{"formula": "an antiparallel bilayer of CaI2 in AbC CbA stacking", "case": "sites lettered from the bottom, anions in capitals", "xc": "r2SCAN+rVV10", "remark": "not checked against measurements", "relative energy ΔE (reference: AbC AcB stacking) [meV per unit cell]": 68.64, "d_int (distance between the layers' facing atomic planes) [Å]": 4.246}
{"formula": "bilayer of ZrSSe (Se-Zr-S from the bottom) on ZrSSe (S-Zr-Se from the bottom) midway between AbC AcB and AbC BaC stacking", "case": "stacking sequence read from the bottom up, capital letters denote anions", "xc": "HSE06-D3(BJ) on r2SCAN+rVV10 geometries", "remark": "not checked against measurements; sensitive to the layer spacing, which this method didn't relax", "relative energy ΔE (reference: AbC AcB stacking) [meV per unit cell]": 21.64}
{"formula": "an antiparallel bilayer of GeI2 in AbC CbA stacking", "case": "sites lettered from the bottom, anions in capitals", "xc": "DFT (LDA)", "remark": "not checked against measurements", "relative energy ΔE (reference: AbC AcB stacking) [meV per unit cell]": 68.33, "d_int (distance between the layers' facing atomic planes) [Å]": 3.945}
{"formula": "a bilayer of PtSSe (Se-Pt-S from the bottom) on HfS2 with its upper layer shifted 7/12 of the cell's long diagonal from AbC CbA stacking", "case": "sites lettered from the bottom, anions in capitals, strained to a common lattice, AbC AcB is at 1/3", "xc": "r2SCAN+rVV10", "remark": "not checked against measurements", "relative energy ΔE (reference: AbC AcB stacking) [meV per unit cell]": 20.70, "d_int (distance between the layers' facing atomic planes) [Å]": 3.229, "electrostatic potential difference (vacuum above minus vacuum below) [mV]": -787.5}
{"formula": "AbC CbA-stacked PtSSe/ZrS2 heterobilayer with PtSSe on top, ordered Se-Pt-S from the bottom", "case": "stacking order: bottom → top, anions: uppercase, in-plane lattices: strained to match", "xc": "rev-vdW-DF2", "remark": "not checked against measurements; sensitive to the choice of valence shells", "relative energy ΔE (reference: AbC AcB stacking) [meV per unit cell]": 75.53, "d_int (distance between the layers' facing atomic planes) [Å]": 3.556}
{"formula": "a bilayer of ZrSSe (S-Zr-Se from the bottom) on SnS2 midway between AbC AcB and AbC BaC stacking", "case": "sites lettered from the bottom, anions in capitals, strained to a common lattice", "xc": "HSE06-D3(BJ) on r2SCAN+rVV10 geometries", "remark": "not checked against measurements; sensitive to the layer spacing, which this method didn't relax", "relative energy ΔE (reference: AbC AcB stacking) [meV per unit cell]": 12.17}